First-principles data

crystal, case, functional, remark, weakening of adsorption relative to the clean surface (positive if weaker) [eV]
HCO on chd-precovered Ru(10-15) (1.2 chd/nm²), "1.69 nm² cell, chd: 1,3-cyclohexadiene", rev-vdW-DF2, this method missed its lab check on clean surfaces; the clean surface's cell may differ in width, 0.24
COOH on (CH3)3CN/Mo(110) at a precoverage of 1.7 (CH3)3CN/nm², in-plane cell area 1.75 nm², optB88-vdW//rev-vdW-DF2, the same calculation in rev-vdW-DF2 missed its lab check on clean surfaces; the clean surface's cell may differ in width, -0.13
"Ir(C2H4)2(2,4-pentanedionate) adsorbed on Ir(111) with a precoverage of 6.2 CH3 per nm²", "1.61 nm² cell, acac: acetylacetonate", r²SCAN+rVV10//rev-vdW-DF2, the same calculation in rev-vdW-DF2 missed its lab check on clean surfaces; it may split as it lands; it binds differently on the clean surface, 2.20